First-principles data

DFT-LDA predicts that the (100) surface plane of TaNb$_{3}$C$_{2}$ (Pmn2$_{1}$, orthorhombic) (9.2 Å thick layer) (remark: doubtful: it includes the strain energy of another functional's geometry) has a surface formation energy of 3.69 J m⁻². MACE-MPA-0 (machine-learned potential) predicts that the (101) surface plane of Ir$_{8}$Pt (I4/mmm, tetragonal) (6.9 Å thick layer) has a surface formation energy of 2.72 J m⁻².